ordered Mg₀.₅Zn₀.₅Cu₃ (No. 123) by PBEsol -> DOS within ~0.2 eV of EF 0.293 states/eV per atom
AlW₄Nb₂Ta (No. 123) by PBE -> DOS within ~0.2 eV of EF 0.867 states/eV per atom